Simulation summary

r²SCAN with semicore states predicts that an O atom (bonded to 1 In and 2 Ga at 1.88 to 2.17 Å) in amorphous InGaZnO4 (cooled at 270 K/ps) (defect-free, quenched sample 5) (remark: such values missed their lab check; a learned potential made the glass) has a quadrupole coupling C_Q of ¹⁷O of 4.78 MHz.